Computed values

Calculations on CsTl2TaO4 (Cm) with HSE06 yield a formation energy per atom of -1.85 eV/atom.